SevenNet-0 (machine-learned potential) gives Ti₃WSi₈ (space group Amm2) (remark: without LO-TO splitting) a top zone-centre optical mode of 377 1/cm.